DFT results

Calculations on ZnTiO₃ in P1̄, triclinic ((001)-plane biaxial strain: +2%) with PBEsol yield a theoretical energy band gap of 3.2 eV. Experiment gives unstrained ZnTiO3 (R-3) a band gap of 3.06 eV.